Relaxed structures from a DFT study of OH2 on Se's site in free-standing monolayer 2H-WSe2

They can include metastable forms and reference structures, such as a clean host or a free molecule. Learned potentials proposed many of the starting structures, and made any amorphous part.

A slab (H2OSe71W36, charge +2), relaxed in r2SCAN+rVV10:
110
Lattice="19.7951 0 0 -9.8975 17.143 0 0 0 19" pbc="T T F"
Se 0.032 1.922 7.584
Se 3.318 1.922 7.674
Se 6.603 1.912 7.719
Se 9.896 1.91 7.728
Se 13.188 1.912 7.719
Se 16.464 1.943 7.664
Se -1.666 4.766 7.67
Se 1.675 4.768 7.674
Se 4.959 4.767 7.721
Se 8.251 4.765 7.731
Se 11.543 4.766 7.731
Se 14.835 4.773 7.72
Se -3.304 7.616 7.722
Se 0.003 7.618 7.709
Se 3.308 7.617 7.719
Se 6.603 7.618 7.731
Se 9.898 7.618 7.735
Se 13.193 7.621 7.73
Se -4.951 10.474 7.73
Se -1.65 10.474 7.722
Se 1.654 10.474 7.722
Se 4.953 10.47 7.728
Se 8.251 10.469 7.731
Se 11.548 10.47 7.73
Se -6.602 13.329 7.722
Se -3.3 13.332 7.722
Se 0.002 13.333 7.724
Se 3.304 13.332 7.723
Se 6.602 13.32 7.719
Se 9.903 13.316 7.72
Se 8.266 16.142 7.665
Se -8.251 16.172 7.67
Se -4.947 16.191 7.709
Se -1.648 16.193 7.722
Se 1.652 16.194 7.723
Se 4.95 16.19 7.704
W 0.026 0.023 9.304
W 3.27 0.015 9.348
H 18.152 0.955 9.255
W -1.615 2.866 9.304
W 1.643 2.852 9.3
W -0.001 5.679 9.348
W 6.592 0.008 9.382
W 9.899 0.004 9.391
W 13.21 0.007 9.383
W 16.509 0.006 9.351
W 4.938 2.856 9.38
W 8.244 2.86 9.395
W 11.549 2.86 9.395
W 14.846 2.865 9.38
W -3.288 5.697 9.38
W 3.293 5.704 9.38
W 6.6 5.714 9.397
W 9.897 5.714 9.402
W 13.195 5.717 9.397
W -1.648 8.561 9.383
W 1.655 8.56 9.382
W 4.95 8.565 9.395
W 8.249 8.569 9.402
W 11.547 8.57 9.402
W 14.846 8.565 9.395
W -3.299 11.427 9.391
W 0.002 11.424 9.388
W 3.304 11.426 9.391
W 6.602 11.426 9.395
W 9.9 11.424 9.397
W 13.192 11.429 9.395
W -8.256 14.302 9.38
W -4.956 14.29 9.383
W -1.651 14.288 9.388
W 1.656 14.288 9.388
W 4.963 14.292 9.383
W 8.256 14.279 9.38
O 0.034 1.924 10.448
Se 3.244 1.91 11.017
Se 16.532 1.927 11.03
Se -1.618 4.713 11.025
Se 1.627 4.709 11.017
Se 0.003 7.586 11.032
Se -8.274 16.24 11.025
Se -4.975 16.208 11.033
Se 4.975 16.204 11.041
Se 8.287 16.209 11.03
Se 6.584 1.905 11.054
Se 9.896 1.905 11.06
Se 13.206 1.906 11.054
Se 4.94 4.756 11.052
Se 8.245 4.76 11.067
Se 11.548 4.761 11.066
Se 14.853 4.762 11.053
Se -3.29 7.604 11.051
Se 3.294 7.605 11.054
Se 6.596 7.616 11.067
Se 9.898 7.618 11.07
Se 13.199 7.619 11.067
Se -4.947 10.476 11.059
Se -1.647 10.467 11.053
Se 1.651 10.467 11.052
Se 4.949 10.473 11.061
Se 8.249 10.476 11.066
Se 11.549 10.477 11.067
Se -6.606 13.347 11.051
Se -3.304 13.339 11.053
Se 0.002 13.333 11.053
Se 3.308 13.338 11.052
Se 6.605 13.339 11.054
Se 9.902 13.337 11.053
Se -1.656 16.194 11.052
Se 1.659 16.194 11.052
H 0.045 1.931 11.416

A slab (H2OSe71W36), relaxed in r2SCAN+rVV10:
110
Lattice="19.7951 0 0 -9.8975 17.143 0 0 0 19" pbc="T T F"
Se 16.408 1.86 7.499
Se 14.818 4.778 7.547
Se -1.655 4.859 7.5
Se 3.309 1.902 7.627
Se 6.602 1.902 7.595
Se 9.884 1.898 7.58
Se 13.155 1.89 7.558
Se 4.93 4.763 7.638
Se 8.226 4.769 7.6
Se 11.518 4.769 7.567
Se 0.022 7.606 7.623
Se 3.297 7.59 7.65
Se 6.583 7.622 7.631
Se 9.874 7.633 7.6
Se 13.175 7.64 7.567
Se -3.308 7.661 7.558
Se -4.95 10.49 7.58
Se -1.631 10.475 7.593
Se 1.668 10.462 7.628
Se 4.955 10.472 7.647
Se 8.238 10.488 7.631
Se 11.53 10.492 7.6
Se -6.595 13.331 7.595
Se -3.283 13.326 7.587
Se 0.021 13.321 7.604
Se 3.32 13.323 7.628
Se 6.622 13.35 7.65
Se 9.887 13.349 7.638
Se -8.242 16.183 7.627
Se -4.929 16.179 7.591
Se -1.636 16.179 7.587
Se 1.659 16.174 7.593
Se 4.97 16.177 7.622
Se -0.039 1.927 7.72
Se 1.655 4.686 7.665
Se 8.316 16.224 7.665
W 17.934 2.977 9.146
W 11.532 2.861 9.234
W 14.806 2.851 9.203
W 13.174 5.727 9.219
W -3.315 5.751 9.203
W 14.835 8.582 9.234
W 0.098 0.006 9.34
W 13.192 0.006 9.253
W 16.511 0.036 9.273
W 1.694 2.769 9.341
W 4.975 2.843 9.284
W 8.251 2.855 9.256
W -0.023 5.681 9.273
W 3.277 5.684 9.321
W 6.594 5.711 9.289
W 9.887 5.718 9.253
W -1.658 8.571 9.253
W 1.653 8.561 9.299
W 4.943 8.561 9.309
W 8.241 8.575 9.287
W 11.539 8.579 9.253
W -6.595 11.426 9.257
W -3.29 11.423 9.252
W 0.008 11.42 9.275
W 3.303 11.426 9.301
W 6.605 11.438 9.309
W 9.897 11.434 9.289
W -8.223 14.269 9.285
W -4.931 14.272 9.256
W -1.637 14.278 9.257
W 1.66 14.282 9.275
W 4.959 14.287 9.299
W 8.263 14.32 9.321
W -6.559 17.12 9.274
W -3.279 17.133 9.256
W 0.008 17.137 9.251
H -0.966 2.458 10.416
O 0.526 1.603 10.714
Se 6.635 1.888 10.932
Se 9.906 1.903 10.913
Se 13.183 1.922 10.9
Se 16.451 1.954 10.89
Se -1.715 4.774 10.89
Se 8.258 4.754 10.932
Se 11.547 4.766 10.9
Se 14.827 4.772 10.862
Se -3.321 7.621 10.9
Se -0.023 7.599 10.932
Se 9.904 7.615 10.929
Se 13.193 7.616 10.901
Se -4.944 10.469 10.913
Se -1.653 10.466 10.926
Se 11.558 10.471 10.932
Se -6.566 13.31 10.932
Se -3.283 13.32 10.921
Se 0.004 13.33 10.933
Se -4.906 16.166 10.929
Se -1.631 16.182 10.921
Se 1.656 16.198 10.926
Se 4.954 16.22 10.931
Se 3.393 1.864 10.967
Se 1.597 4.692 10.969
Se 4.956 4.746 10.961
Se 3.287 7.6 10.975
Se 6.603 7.612 10.961
Se 1.643 10.471 10.958
Se 4.95 10.475 10.97
Se 8.256 10.475 10.961
Se 3.3 13.341 10.958
Se 9.914 13.335 10.962
Se 6.608 13.353 10.975
Se -8.167 16.13 10.967
Se 8.282 16.272 10.968
H 1.012 1.322 11.501

A slab (H2OSe71W36), relaxed in r2SCAN+rVV10:
110
Lattice="19.7951 0 0 -9.8975 17.143 0 0 0 19" pbc="T T F"
Se 3.314 1.899 7.833
Se 6.607 1.9 7.805
Se 9.889 1.898 7.8
Se 13.164 1.894 7.798
Se 16.435 1.889 7.794
Se -1.667 4.822 7.794
Se 8.224 4.771 7.816
Se 11.518 4.771 7.793
Se 14.817 4.778 7.793
Se 9.87 7.635 7.819
Se 13.174 7.64 7.793
Se -3.306 7.653 7.798
Se -4.947 10.487 7.799
Se -1.627 10.468 7.82
Se 8.233 10.491 7.85
Se 11.528 10.492 7.816
Se -6.59 13.328 7.804
Se -3.276 13.322 7.803
Se 0.027 13.318 7.827
Se -8.236 16.181 7.833
Se -4.922 16.175 7.802
Se -1.628 16.176 7.803
Se 1.668 16.175 7.82
Se 1.641 4.689 7.899
Se 4.925 4.765 7.856
Se 0.016 7.589 7.867
Se 3.292 7.587 7.877
Se 6.579 7.624 7.85
Se 1.669 10.457 7.855
Se 4.954 10.473 7.87
Se 3.325 13.326 7.855
Se 6.622 13.356 7.876
Se 9.883 13.352 7.856
Se 4.983 16.192 7.867
Se 8.307 16.235 7.899
Se -0.067 1.943 7.985
W 13.192 0.007 9.49
W 16.515 0.043 9.534
W 4.98 2.838 9.495
W 8.25 2.855 9.471
W 11.526 2.864 9.461
W 14.793 2.863 9.459
W 17.94 2.976 9.5
W -0.028 5.676 9.534
W 3.275 5.681 9.548
W 6.591 5.712 9.506
W 9.882 5.72 9.473
W 13.166 5.732 9.453
W 16.464 5.757 9.459
W -1.658 8.572 9.49
W 1.653 8.559 9.53
W 4.941 8.56 9.532
W 8.238 8.577 9.505
W 11.534 8.582 9.473
W 14.83 8.586 9.461
W -6.595 11.428 9.471
W -3.289 11.423 9.472
W 0.01 11.419 9.5
W 3.303 11.426 9.526
W 6.604 11.44 9.532
W 9.896 11.436 9.505
W -8.216 14.268 9.495
W -4.927 14.269 9.467
W -1.633 14.276 9.475
W 1.663 14.282 9.5
W 4.962 14.289 9.53
W 8.265 14.324 9.548
W -6.558 17.119 9.485
W -3.273 17.132 9.468
W 0.01 17.137 9.472
W 1.716 2.763 9.558
W -9.783 17.132 9.558
O 0.668 1.519 10.9
H -1.151 2.569 10.962
Se 6.635 1.885 11.145
Se 9.897 1.903 11.134
Se 13.158 1.922 11.139
Se 8.253 4.754 11.148
Se 11.533 4.77 11.128
Se 14.803 4.787 11.115
Se -3.334 7.644 11.139
Se 9.898 7.619 11.148
Se 13.183 7.627 11.127
Se -4.948 10.478 11.133
Se 11.557 10.476 11.148
Se -6.563 13.312 11.145
Se -3.283 13.323 11.137
Se -4.904 16.165 11.138
Se -1.632 16.181 11.137
Se 3.404 1.856 11.183
Se 16.379 1.944 11.175
H -0.153 1.993 11.16
Se 1.609 4.674 11.207
Se 4.959 4.738 11.178
Se -1.743 4.843 11.175
Se -0.018 7.609 11.174
Se 3.291 7.597 11.202
Se 6.602 7.61 11.18
Se -1.654 10.473 11.154
Se 1.645 10.473 11.185
Se 4.951 10.475 11.192
Se 8.257 10.477 11.18
Se 0.004 13.331 11.156
Se 3.3 13.338 11.185
Se 9.924 13.336 11.178
Se 6.613 13.352 11.202
Se -8.153 16.123 11.183
Se 1.65 16.195 11.154
Se 4.948 16.211 11.174
Se 8.304 16.27 11.207

A slab (H2OSe71W36, net moment 2 μB), relaxed in r2SCAN+rVV10:
110
Lattice="19.7951 0 0 -9.8975 17.143 0 0 0 19" pbc="T T F"
Se -0.03 1.887 7.612
Se -1.678 4.826 7.63
Se -8.206 16.133 7.631
Se 3.295 1.912 7.694
Se 6.593 1.908 7.738
Se 9.894 1.908 7.746
Se 13.192 1.912 7.736
Se 16.473 1.94 7.691
Se 1.654 4.752 7.694
Se 4.944 4.758 7.739
Se 8.243 4.762 7.75
Se 11.541 4.765 7.748
Se 14.834 4.781 7.731
Se -3.308 7.633 7.736
Se 0.004 7.63 7.723
Se 3.301 7.611 7.738
Se 6.596 7.614 7.75
Se 13.191 7.625 7.744
Se -4.946 10.477 7.74
Se -1.646 10.483 7.734
Se 1.655 10.481 7.735
Se 4.951 10.47 7.745
Se 8.249 10.468 7.748
Se 11.55 10.467 7.744
Se -6.589 13.317 7.736
Se -3.29 13.332 7.734
Se 0.008 13.337 7.739
Se 3.307 13.334 7.742
Se 6.603 13.325 7.736
Se 9.909 13.312 7.731
Se -4.936 16.186 7.723
Se -1.641 16.191 7.735
Se 1.655 16.196 7.742
Se 4.94 16.184 7.697
Se 8.268 16.152 7.69
Se 9.894 7.616 7.752
H 18.015 0.873 9.306
W 1.603 2.829 9.312
W -1.621 3.008 9.305
W -9.752 17.092 9.305
W 6.602 0 9.395
W 9.898 0.001 9.406
W 13.217 0 9.398
W 4.923 2.848 9.394
W 8.239 2.856 9.41
W 11.547 2.858 9.409
W 14.844 2.879 9.387
W -3.277 5.713 9.388
W -0.027 5.691 9.357
W 3.28 5.695 9.394
W 6.588 5.708 9.412
W 9.892 5.713 9.416
W 13.194 5.724 9.407
W -4.952 8.577 9.407
W -1.648 8.576 9.393
W 1.652 8.572 9.395
W 4.944 8.563 9.41
W 8.245 8.567 9.416
W 11.546 8.57 9.414
W -6.594 11.421 9.407
W -3.295 11.43 9.403
W 0.005 11.43 9.401
W 3.301 11.427 9.406
W 6.6 11.427 9.408
W 9.905 11.421 9.407
W -8.237 14.304 9.388
W -4.943 14.284 9.393
W -1.645 14.288 9.401
W 1.657 14.289 9.403
W 4.96 14.302 9.398
W 8.266 14.272 9.386
W -6.63 17.13 9.357
W 6.57 17.126 9.366
O -0.02 1.894 10.422
Se 3.222 1.895 11.025
Se 16.544 1.949 11.015
Se 1.603 4.698 11.024
Se 0.002 7.596 11.038
Se -4.966 16.202 11.039
Se 8.312 16.209 11.015
Se 6.574 1.9 11.063
Se 9.895 1.904 11.072
Se 13.214 1.909 11.06
Se 4.923 4.746 11.063
Se -1.628 4.77 11.083
Se 8.238 4.756 11.078
Se 11.55 4.761 11.075
Se 14.857 4.77 11.057
Se -3.293 7.617 11.057
Se 3.284 7.599 11.063
Se 6.589 7.612 11.078
Se 9.895 7.617 11.081
Se 13.2 7.622 11.077
Se -4.941 10.479 11.073
Se -1.644 10.474 11.065
Se 1.65 10.472 11.067
Se 4.948 10.473 11.072
Se 8.249 10.478 11.075
Se 11.552 10.476 11.077
Se -6.596 13.338 11.057
Se -3.297 13.338 11.065
Se 0.006 13.336 11.066
Se 3.312 13.339 11.064
Se 6.612 13.345 11.06
Se 9.911 13.338 11.057
Se -8.229 16.204 11.083
Se -1.651 16.192 11.067
Se 1.662 16.197 11.064
Se 4.966 16.199 11.081
H 0.001 1.908 11.388

A slab (H2OSe71W36, charge +1, net moment 1 μB), relaxed in r2SCAN+rVV10:
110
Lattice="19.7951 0 0 -9.8975 17.143 0 0 0 19" pbc="T T F"
Se -0.008 1.879 7.602
Se -8.18 16.124 7.615
Se 3.308 1.905 7.685
Se 6.597 1.907 7.728
Se 9.886 1.91 7.739
Se 13.166 1.919 7.73
Se 16.411 1.965 7.654
Se 1.659 4.739 7.685
Se -1.679 4.761 7.671
Se 4.947 4.759 7.731
Se 8.24 4.766 7.742
Se 11.529 4.772 7.742
Se 14.816 4.788 7.727
Se -3.307 7.615 7.728
Se 0.001 7.608 7.717
Se 3.303 7.609 7.728
Se 6.596 7.619 7.741
Se 9.889 7.623 7.746
Se 13.185 7.627 7.741
Se -4.943 10.466 7.736
Se -1.643 10.468 7.729
Se 1.658 10.471 7.729
Se 4.955 10.475 7.736
Se 8.25 10.478 7.741
Se 11.549 10.472 7.737
Se -6.581 13.31 7.729
Se -3.284 13.321 7.727
Se 0.011 13.329 7.731
Se 3.309 13.335 7.732
Se 6.612 13.34 7.725
Se 9.911 13.326 7.722
Se -4.921 16.178 7.713
Se -1.637 16.187 7.729
Se 1.652 16.195 7.732
Se 4.945 16.199 7.705
Se 8.267 16.192 7.692
H 18.051 1.032 9.263
W 1.617 2.82 9.306
W 18.118 2.865 9.309
W -9.711 17.086 9.293
W -6.609 17.126 9.35
W 6.606 -0.001 9.388
W 9.9 0.002 9.4
W 13.206 0.009 9.392
W 16.47 0.059 9.353
W 4.928 2.846 9.386
W 8.234 2.859 9.405
W 11.531 2.866 9.406
W 14.819 2.883 9.388
W -0.012 5.668 9.353
W 3.28 5.693 9.386
W 6.588 5.713 9.406
W 9.885 5.719 9.412
W 13.18 5.726 9.407
W 16.498 5.7 9.386
W -1.649 8.555 9.388
W 1.652 8.556 9.388
W 4.945 8.565 9.402
W 8.241 8.574 9.41
W 11.54 8.576 9.411
W 14.846 8.564 9.403
W -6.592 11.417 9.402
W -3.29 11.42 9.397
W 0.008 11.42 9.395
W 3.306 11.427 9.397
W 6.602 11.44 9.4
W 9.906 11.434 9.401
W -8.228 14.304 9.381
W -4.935 14.277 9.387
W -1.641 14.281 9.395
W 1.659 14.288 9.396
W 4.966 14.306 9.387
W 8.271 14.295 9.377
O -0.016 1.915 10.431
Se 3.235 1.888 11.018
Se -1.631 4.71 11.034
Se 1.612 4.685 11.018
Se 0.001 7.576 11.035
Se -4.952 16.194 11.035
Se 8.317 16.255 10.99
Se 6.576 1.899 11.059
Se 9.885 1.904 11.07
Se 13.187 1.912 11.062
Se 16.483 1.948 11.052
Se 4.926 4.748 11.056
Se 8.233 4.761 11.075
Se 11.535 4.767 11.077
Se 14.838 4.777 11.061
Se -3.291 7.602 11.058
Se 3.287 7.597 11.058
Se 6.588 7.618 11.073
Se 9.889 7.625 11.078
Se 13.193 7.626 11.075
Se -4.938 10.47 11.067
Se -1.64 10.46 11.058
Se 1.654 10.463 11.058
Se 4.952 10.479 11.065
Se 8.249 10.489 11.068
Se 11.549 10.483 11.074
Se -6.589 13.333 11.052
Se -3.291 13.329 11.06
Se 0.01 13.328 11.06
Se 3.316 13.341 11.055
Se 6.62 13.362 11.053
Se 9.911 13.353 11.05
Se -8.206 16.201 11.08
Se -1.648 16.187 11.06
Se 1.66 16.194 11.06
Se 4.976 16.212 11.052
H -0.002 1.922 11.398

A slab (H2OSe71W36, charge +1, net moment 1 μB), relaxed in r2SCAN+rVV10:
110
Lattice="19.7951 0 0 -9.8975 17.143 0 0 0 19" pbc="T T F"
Se -8.201 16.144 7.542
Se 8.196 16.122 7.539
Se 0.032 1.9 7.574
Se 3.291 1.933 7.638
Se 16.492 1.948 7.636
Se -1.658 4.764 7.625
Se 1.666 4.768 7.63
Se 0.002 7.628 7.64
Se 3.305 7.618 7.65
Se -1.648 10.48 7.65
Se 4.945 10.465 7.649
Se 8.246 10.456 7.644
Se 11.553 10.457 7.644
Se -6.585 13.313 7.63
Se -3.293 13.336 7.65
Se 6.583 13.305 7.627
Se 9.902 13.303 7.616
Se -4.943 16.198 7.646
Se 4.945 16.199 7.647
Se 6.593 1.913 7.67
Se 9.897 1.909 7.677
Se 13.2 1.914 7.672
Se 4.952 4.76 7.665
Se 8.248 4.757 7.673
Se 11.546 4.758 7.674
Se 14.842 4.765 7.665
Se -3.301 7.617 7.653
Se 6.599 7.608 7.661
Se 9.898 7.606 7.663
Se 13.197 7.611 7.661
Se -4.944 10.469 7.652
Se 1.652 10.48 7.65
Se 0.003 13.341 7.657
Se 3.297 13.336 7.651
Se -1.646 16.199 7.664
Se 1.652 16.2 7.667
W 9.905 17.034 9.136
W 3.266 0.01 9.282
W 6.592 0.004 9.325
W 9.899 0.003 9.336
W 13.21 0.006 9.329
H 18.205 0.99 9.313
W -1.59 2.887 9.293
W 1.619 2.876 9.285
W 4.926 2.856 9.33
W 8.241 2.858 9.341
W 11.552 2.857 9.342
W 14.857 2.865 9.335
W -3.29 5.71 9.32
W -0.002 5.709 9.293
W 3.296 5.717 9.319
W 6.596 5.711 9.335
W 9.897 5.71 9.338
W 13.199 5.715 9.335
W -4.948 8.567 9.322
W -1.647 8.572 9.312
W 1.653 8.57 9.312
W 4.949 8.567 9.322
W 8.248 8.565 9.324
W 11.549 8.565 9.324
W -3.298 11.43 9.316
W 0.002 11.43 9.317
W 3.304 11.43 9.316
W 6.599 11.419 9.309
W 9.9 11.414 9.3
W 13.196 11.424 9.31
W -8.244 14.287 9.271
W -4.955 14.285 9.305
W -1.651 14.29 9.323
W 1.656 14.289 9.324
W 4.96 14.286 9.306
W 8.245 14.264 9.27
W 6.625 17.139 9.287
O 0.02 2.197 10.54
Se 9.904 13.333 10.941
Se -8.299 16.228 10.92
Se 8.302 16.176 10.936
Se 3.23 1.898 10.966
Se 6.577 1.902 10.998
Se 9.895 1.904 11.005
Se 13.212 1.904 11.002
Se 16.541 1.918 10.99
Se -1.628 4.76 10.978
Se 1.635 4.757 10.97
Se 4.937 4.76 10.994
Se 8.243 4.762 11.006
Se 11.55 4.763 11.006
Se 14.857 4.769 10.997
Se -3.292 7.621 10.983
Se 0.002 7.613 10.97
Se 3.296 7.621 10.985
Se 6.596 7.62 10.994
Se 9.898 7.621 10.995
Se 13.2 7.624 10.995
Se -4.95 10.48 10.981
Se -1.648 10.477 10.981
Se 1.652 10.476 10.98
Se 4.952 10.476 10.982
Se 8.252 10.477 10.978
Se 11.546 10.478 10.979
Se -6.614 13.343 10.963
Se -3.309 13.338 10.98
Se 0.002 13.334 10.986
Se 3.313 13.337 10.981
Se 6.613 13.332 10.964
Se -4.983 16.197 10.962
Se -1.658 16.19 10.994
Se 1.66 16.19 10.995
Se 4.986 16.195 10.971
H 0.028 2.494 11.461

A slab (H2OSe71W36, charge +1, net moment 1 μB), relaxed in r2SCAN+rVV10:
110
Lattice="19.7951 0 0 -9.8975 17.143 0 0 0 19" pbc="T T F"
Se -0.01 1.898 7.597
Se 3.297 1.912 7.682
Se 6.592 1.906 7.726
Se 9.889 1.907 7.736
Se 13.184 1.913 7.726
Se 16.449 1.934 7.664
Se -1.678 4.788 7.651
Se 1.656 4.755 7.682
Se 4.945 4.759 7.729
Se 8.241 4.76 7.739
Se 11.536 4.764 7.739
Se 14.828 4.779 7.723
Se -3.311 7.622 7.728
Se -0.003 7.62 7.716
Se 3.298 7.611 7.726
Se 6.594 7.612 7.739
Se 9.89 7.614 7.744
Se 13.187 7.621 7.738
Se -4.953 10.472 7.735
Se -1.653 10.476 7.728
Se 1.65 10.475 7.728
Se 4.948 10.466 7.736
Se 8.246 10.464 7.739
Se 11.545 10.465 7.738
Se -6.6 13.319 7.728
Se -3.3 13.329 7.728
Se 0.001 13.332 7.73
Se 3.302 13.331 7.729
Se 6.601 13.317 7.726
Se 9.904 13.308 7.723
Se 8.251 16.134 7.664
Se -8.238 16.15 7.651
Se -4.948 16.185 7.716
Se -1.649 16.19 7.728
Se 1.65 16.192 7.729
Se 4.951 16.191 7.708
H 18.175 0.969 9.242
W 1.619 2.838 9.305
W -1.652 2.927 9.303
W -9.835 17.104 9.303
W 3.263 0.001 9.352
W 6.591 0.001 9.387
W 9.895 0 9.396
W 13.209 0.003 9.386
W 16.511 0.008 9.35
W 4.923 2.845 9.384
W 8.235 2.855 9.402
W 11.541 2.858 9.401
W 14.842 2.874 9.381
W -3.29 5.704 9.384
W -0.016 5.68 9.352
W 3.277 5.696 9.384
W 6.589 5.707 9.404
W 9.888 5.71 9.409
W 13.189 5.718 9.402
W -1.654 8.565 9.387
W 1.648 8.562 9.387
W 4.941 8.559 9.402
W 8.24 8.564 9.409
W 11.541 8.567 9.409
W 14.84 8.569 9.402
W -3.301 11.426 9.397
W -0.001 11.424 9.394
W 3.3 11.425 9.396
W 6.597 11.421 9.401
W 9.898 11.419 9.402
W 13.193 11.423 9.402
W -8.251 14.297 9.384
W -4.955 14.283 9.387
W -1.652 14.285 9.394
W 1.653 14.287 9.393
W 4.959 14.293 9.386
W 8.262 14.273 9.381
O 0.008 1.908 10.436
Se 3.226 1.898 11.019
Se 16.523 1.929 11.029
Se 1.608 4.699 11.019
Se -0.003 7.588 11.034
Se -4.976 16.201 11.034
Se 4.979 16.207 11.04
Se 8.284 16.201 11.028
Se 6.573 1.899 11.057
Se 9.89 1.901 11.065
Se 13.206 1.907 11.054
Se -1.629 4.735 11.051
Se 4.925 4.747 11.054
Se 8.235 4.754 11.072
Se 11.543 4.758 11.071
Se 14.85 4.766 11.055
Se -3.296 7.608 11.055
Se 3.282 7.598 11.057
Se 6.586 7.61 11.072
Se 9.89 7.614 11.076
Se 13.195 7.617 11.073
Se -4.948 10.475 11.066
Se -1.649 10.468 11.058
Se 1.647 10.467 11.057
Se 4.943 10.469 11.065
Se 8.244 10.473 11.071
Se 11.546 10.474 11.073
Se -6.605 13.34 11.055
Se -3.305 13.336 11.058
Se 0.001 13.333 11.057
Se 3.308 13.338 11.056
Se 6.606 13.339 11.054
Se 9.904 13.333 11.055
Se -8.259 16.22 11.051
Se -1.658 16.191 11.057
Se 1.659 16.194 11.056
H 0.029 1.92 11.403

A slab (H2OSe71W36, charge +1, net moment 1 μB), relaxed in r2SCAN+rVV10:
110
Lattice="19.7951 0 0 -9.8975 17.143 0 0 0 19" pbc="T T F"
Se 16.405 1.854 7.49
Se 14.811 4.782 7.541
Se -1.651 4.865 7.491
Se 3.314 1.9 7.622
Se 6.601 1.902 7.595
Se 9.88 1.898 7.576
Se 13.155 1.892 7.56
Se 4.929 4.764 7.637
Se 8.226 4.771 7.6
Se 11.513 4.768 7.567
Se 0.021 7.611 7.619
Se 3.299 7.591 7.648
Se 6.582 7.621 7.631
Se 9.87 7.635 7.598
Se 13.174 7.644 7.567
Se -3.31 7.661 7.561
Se -4.952 10.494 7.577
Se -1.63 10.477 7.592
Se 1.668 10.462 7.628
Se 4.953 10.473 7.644
Se 8.238 10.489 7.632
Se 11.528 10.49 7.6
Se -6.595 13.332 7.596
Se -3.283 13.325 7.587
Se 0.018 13.322 7.601
Se 3.321 13.324 7.628
Se 6.622 13.347 7.648
Se 9.885 13.349 7.637
Se -8.238 16.18 7.623
Se -4.93 16.179 7.59
Se -1.635 16.18 7.587
Se 1.657 16.172 7.591
Se 4.966 16.175 7.619
Se -0.043 1.929 7.727
Se 1.654 4.684 7.666
Se 8.318 16.225 7.666
W 17.911 2.99 9.136
W 11.525 2.859 9.234
W 14.814 2.858 9.199
W 13.171 5.729 9.219
W 16.478 5.741 9.2
W 14.833 8.589 9.234
W 13.191 0.004 9.253
W 16.504 0.035 9.272
W 1.708 2.764 9.342
W 4.974 2.844 9.285
W 8.251 2.856 9.257
W -0.026 5.689 9.272
W 3.275 5.686 9.321
W 6.593 5.709 9.29
W 9.887 5.722 9.254
W -1.656 8.573 9.253
W 1.653 8.557 9.299
W 4.943 8.564 9.309
W 8.239 8.576 9.288
W 11.534 8.576 9.254
W -6.597 11.426 9.257
W -3.293 11.42 9.252
W 0.008 11.424 9.275
W 3.302 11.426 9.302
W 6.602 11.436 9.309
W 9.898 11.436 9.29
W -8.225 14.27 9.286
W -4.93 14.273 9.257
W -1.637 14.278 9.258
W 1.657 14.28 9.275
W 4.962 14.289 9.299
W 8.259 14.321 9.321
W -9.789 17.14 9.342
W -6.562 17.122 9.275
W -3.279 17.132 9.257
W 0.01 17.141 9.252
H -0.979 2.466 10.397
O 0.521 1.605 10.698
Se 6.634 1.888 10.933
Se 9.903 1.904 10.917
Se 13.185 1.925 10.895
Se 16.452 1.951 10.891
Se -1.711 4.774 10.891
Se 8.258 4.756 10.934
Se 11.544 4.765 10.902
Se 14.822 4.775 10.864
Se -3.323 7.618 10.896
Se -0.023 7.604 10.935
Se 9.9 7.617 10.933
Se 13.192 7.619 10.902
Se -4.946 10.472 10.917
Se -1.652 10.467 10.928
Se 11.557 10.469 10.934
Se -6.566 13.31 10.933
Se -3.283 13.319 10.922
Se 0.002 13.332 10.937
Se -4.907 16.166 10.93
Se -1.629 16.183 10.922
Se 1.655 16.197 10.927
Se 4.95 16.218 10.935
Se 3.397 1.861 10.974
Se 1.595 4.688 10.968
Se 4.953 4.748 10.963
Se 3.289 7.601 10.977
Se 6.602 7.611 10.962
Se 1.643 10.47 10.958
Se 4.948 10.476 10.973
Se 8.256 10.476 10.963
Se 3.3 13.341 10.958
Se 9.912 13.336 10.963
Se 6.608 13.351 10.977
Se -8.163 16.128 10.973
Se 8.284 16.274 10.968
H 0.974 1.345 11.51
